{"formula": "monoclinic O2Zr", "sg": "P21/c, #14", "case": "Os(Zr), charge -3, spin 1/2, about C1 symmetry, nucleus: Zr with 7 O at 2.10 to 2.25 Å, 2.9 Å from the atom with the most spin", "xc": "r2SCAN on HSE06 geometries", "remark": "hardly checked against measurements for such a metal; this charge is never the stable one; the isotropic part is numerically unsure by about 3 MHz; the isotropic part lacks core polarization; in a test radical the isotropic part was over 25% off the all-electron value", "⁹¹Zr isotropic hyperfine coupling constant [MHz]": -2.11}